At the DFT (PBEsol) level, V substituting for Ti in ZrTiFe2 (P4/mmm) (1 in 8) shows a density of states within about 0.4 eV of the Fermi level of 0.773 states/eV per atom.

According to DFT (PBEsol), Ta12IrRh3 (Fm-3) has a volume of 17 Å³ per atom.

According to r2SCAN+D3(BJ), a sheet of BiSb2Te4 (R-3m) (1 layer) has a work function of 4.3 eV.

At the hybrid DFT (HSE06) level, iron substituting for titanium (Fe_Ti) in ordered inverse spinel Zn2TiO4 (1 of 4 replaced) shows a calculated widest gap near the Fermi level of 2.789 eV, a calculated gap between filled and empty levels of 2.789 eV, a net spin moment of the cell of 2 μB and a largest spin moment on one atom of 2.038 μB. Measurements on undoped Zn2TiO4 (cubic inverse spinel, Fd-3m) find an optical gap of 3.56 eV (direct Tauc plot, phase assigned within multiphase powder, diffuse reflectance Tauc plot).

According to DFT (PBEsol), silver substituting for platinum (Ag_Pt) (site 3 of 5) in Pt12Ni3Cu (P4/mmm) (8.33% Ag doping) has a density of states within about 0.4 eV of the Fermi level of 1.274 states/eV per atom, a spin polarisation near the Fermi level of -22.18 % and a largest spin moment on one atom of 0.660 μB.

At the DFT (r2SCAN) level, gallium substituting for aluminum (Ga_Al) (next to 8 Al and 4 W) in W2RuAl5 (P4/mmm) (1 of 20 replaced) shows a density of states within about 0.4 eV of the Fermi level of 0.522 states/eV per atom.

At the DFT (PBEsol) level, a neutral Sc vacancy (6-fold site) in Sc3C2Sb (P63/mmc) (36-atom cell) (remark: doubtful: the average over energy may be far from the value at the Fermi level itself, and can even change the other way) shows a density of states within about 0.4 eV of the Fermi level of 0.610 states/eV per atom.

At the PET-OMat-S (machine-learned potential) level, a (1 1 0)-oriented surface of Ti2Pd2GaBi (I-42d) (8.6 Å slab) shows a surface energy of 1.3 J/m².

At the hybrid DFT (HSE06) level, a (0 1 0)-oriented surface of Sc3TeSe (P21/m) (7.8 Å slab) shows a work function of 3.4 eV.

At the optB88-vdW level, a neutral Se-on-Bi antisite in GeBi2Se4 (R-3m) (under +0.8% of biaxial strain in the (0001) plane (on the ordered crystal's own axes), 28-atom cell) shows a density of states within about 0.4 eV of the Fermi level of 0.431 states/eV per atom.

At the DFT (PBEsol) level, a neutral zirconium-site vacancy (V_Zr) (next to 6 N) in Zr4NbCN4 (R-3m) (30-site supercell) (remark: doubtful: it relaxed to a cell whose proportions differ from the given one's by over 8%) shows a density of states within about 0.4 eV of the Fermi level of 0.264 states/eV per atom.

At the hybrid DFT (HSE06) level, a neutral copper-site vacancy (V_Cu) in CuAl7 (P1) (32-site supercell) shows a density of states within about 0.4 eV of the Fermi level of 0.307 states/eV per atom.

At the DFT (PBEsol) level, a neutral indium-site vacancy (V_In) (next to 1 N) in In3Ga3N4As2 (Cm) (vs. pure elements, 36 atoms/cell) shows a formation energy of -0.1 eV.

At the DFT (PBEsol) level, MnNi3Ga2 (P-3m1) shows a formation energy of -0.3 eV per atom.

At the DFT (r2SCAN) level, lithium substituting for tin (Li_Sn) (next to 3 S and 3 Te) in SnGe2STe2 (Pm) (1 of 4 replaced) shows a lattice constant a of 7.958 Å, a lattice constant b of 4.078 Å, a lattice constant c of 10.13 Å and a change in volume per atom of -4.297 %.

According to TM, a neutral carbon antisite on the boron site (C_B) in LaB2C (R-3m) (48-site supercell) has a density of states within about 0.4 eV of the Fermi level of 0.294 states/eV per atom.

According to PET-OMat-S (machine-learned potential), a neutral nickel-site vacancy (V_Ni) (site 2 of 3) in Fe4PtNi3 (P4/mmm) (vs. pure elements, 32 atoms/cell) has a formation energy of 1.7 eV.

At the PBEsol+D3 level, a (1 0 0)-oriented surface of In4PAs3 (Pmn21) (8.5 Å slab) shows an electron affinity of 4.1 eV.

According to hybrid DFT (HSE06), a neutral barium-site vacancy (V_Ba) (9-fold site) in Ba3Ru2O7 (I4/mmm) (vs. pure elements, 24 atoms/cell) (remark: doubtful: it includes the strain energy of another functional's geometry) has a formation energy of 5.5 eV.

According to r2SCAN+rVV10+SOC, a (1 1 0)-oriented surface of AuCuSi (F-43m) (8.1 Å slab) has a surface energy of 1.2 J/m².

According to hybrid DFT (HSE06), a (1 1 0)-oriented surface of CaLa2Ni4Ga2 (C2/m) (7.6 Å slab) has a density of states within about 0.2 eV of the Fermi level of 0.426 states/eV per atom.

According to DFT (r2SCAN), MnCo3Al2 (P4/mmm) has a density of states within about 0.4 eV of the Fermi level of 0.562 states/eV per atom, a spin polarisation near the Fermi level of 27.26 % and a largest spin moment on one atom of 3.167 μB.

According to HSEsol, a (10-11)-oriented surface of TaNiSi (R-3m) (6.6 Å slab) has a work function of 4.8 eV.

According to DFT (PBEsol), Sb substituting for Si in NiSiP2 (P3m1) (1 in 9) has a density of states within about 0.4 eV of the Fermi level of 0.359 states/eV per atom.